First-principles data

Q: What does r2SCAN+SOC give for the Sc2As(0 0 1) surface in P4/nmm (14.8 Å film)?
A: The density of states within about 0.2 eV of the Fermi level is 0.901 states/eV per atom.